Calculated properties

r2SCAN predicts that a tungsten-for-molybdenum substitution (site 3 of 3) in a sheet of ReMo3TaS10 (1/6 substitution) has an electron affinity of 4.83 eV.

r2SCAN predicts that an arsenic-for-selenium substitution (next to 1 Cu and 2 Sb) in Cu2BaSb2Se6 (space group P-1, no. 2) (1/18 substitution) has a lattice constant a of 6.150 Å, a lattice constant b of 7.404 Å, a lattice constant c of 8.688 Å, a mean distance from the doped site to its 3 nearest neighbours of 2.572 Å and a change in volume per atom of -0.717 %.

r2SCAN predicts that a molybdenum-for-iron substitution in AlCo2FeC (space group P2/m, no. 10) (1/6 substitution) has a lattice constant a of 3.784 Å, a lattice constant b of 3.758 Å, a lattice constant c of 3.757 Å, a mean distance from the doped site to its 2 nearest neighbours of 2.009 Å and a change in volume per atom of 1.507 %.

r2SCAN predicts that a (110)-oriented surface of Mn5Nb4Zr (space group P4/mmm, no. 123) (t_film = 8.6 Å) (remark: doubtful) has a work function of 4.42 eV.

r2SCAN+D3(BJ)-ATM predicts that Sb substituting for Al in B2 IrAl (space group Pm-3m) (1 in 16) has a substitution energy of 4.86 eV.

LAK gives a neutral interstitial helium atom in ZrAgKF6 (space group P312, no. 149) (27 atoms per supercell, pure elements as reference) (remark: doubtful: it includes the strain energy of another functional's geometry) a formation energy of -0.01 eV.

r2SCAN predicts that Hg substituting for In in Lu2Ni2In (space group P4/mbm) (1 in 6) has a lattice constant a of 7.242 Å, a lattice constant c of 3.530 Å, a mean distance from the doped site to its 14 nearest neighbours of 3.167 Å and a change in volume per atom of -0.228 %.

r2SCAN predicts that a silver-for-gold substitution in Al3AuSc2 (space group R-3m, no. 166) (1/8 substitution) has a density of states within about 0.4 eV of the Fermi level of 0.654 states/eV per atom.

DSH gives wolframite TaInO4 (space group P2/c, no. 13) a theoretical widest gap near the Fermi level of 6.386 eV and a theoretical gap between filled and empty levels of 6.386 eV.

r2SCAN+SOC gives a neutral germanium vacancy in Rh2CaGe2 (space group I4/mmm, no. 139) (25 atoms per supercell, pure elements as reference) (remark: doubtful: it includes the strain energy of another functional's geometry) a formation energy of 3.07 eV.

HSE06 predicts that a (001)-oriented surface of Cu5CoY6 (space group Immm, no. 71) (t_film = 14.4 Å) has a work function of 3.18 eV.

TASK gives the (11-20) surface of GaAl3P2As2 (space group P3m1) (9.8 Å film) an electron affinity of 3.37 eV.